DFT results

According to r2SCAN, an Ga atom inserted into amorphous Y2O3 (charge +3, mean over cells' lowest sites) (remark: this method missed its lab check; a learned potential made the glass) has a distance from Ga to its nearest neighbor of 1.90 Å. At the r2SCAN level, the recoil ejection of H from the surface of Si(110):H (1 H per top Si) + 2.4 HF/nm² (kick along the outward normal to the H atom, which has 1 H-Si bond to the surface and lies 0.70 Å below the highest atom, 1.25 nm² cell at 0 K) (remark: on a coarse k-mesh that may miss the band edges) shows a theoretical energy gap of the slab prior to the recoil event of 2.17 eV. According to r2SCAN, a Ga atom (bonded to 4 O; 3.01 Å from the defect) at interstitial H (charge -1; as a hydroxyl; nearest metals Zn at 2.4 Å, Ga at 2.5 Å, Ga at 2.6 Å, Zn at 2.7 Å and Ga at 3.0 Å) in a-GaZnO (Ga:Zn = 1:1) (remark: such values missed their lab check; a learned potential made the glass; metals trap two of the electrons; includes a lasting rearrangement of the glass) has a NQCC C_Q for Ga-71 of -20.9 MHz and an asymmetry parameter η of the electric field gradient tensor of 0.74. According to HSE06, the (Be_Ga + C_O) complex in beta-gallium oxide (charge 0, spin 1/2, on the Ga site with 4 O at a mean 1.84 Å and the O site with 3 Ga at a mean 1.87 Å, about C1 symmetry, nucleus: Ga with 4 O at 1.81 to 2.01 Å, 2.83 Å from the atom with the most spin) (remark: this charge is never the stable one; the isotropic part lacks core polarization) has a gallium-69 contact hyperfine constant of 88.8 MHz and a b(⁶⁹Ga) (axial hf term, A∥ = a + 2b) of 6.04 MHz.